anatase TiO2 (space group I41/amd), cobalt-on-titanium substitution, charge +2, spin 3/2, about C1 symmetry, nucleus: Ti with 6 O at 1.86 to 2.32 Å, 3.13 Å from the atom with the most spin / PBEsol on HSE06 geometries (remark: not checked against measurements; a lower, rearranged state exists; another electronic state than HSE06's) / quadrupole coupling constant eQV_zz/h for titanium-47 24.4 MHz
tetragonal SrTiO3 (space group I4/mcm), cobalt-on-titanium substitution, charge -1, spin 2, about C1 symmetry, nucleus: Ti with 6 O at 1.87 to 2.04 Å, 3.88 Å from the atom with the most spin / r2SCAN on HSE06 geometries (remark: not checked against measurements; the ground state is unsure; some of the distortion may be the host's own) / quadrupole coupling constant eQV_zz/h for titanium-47 -13.7 MHz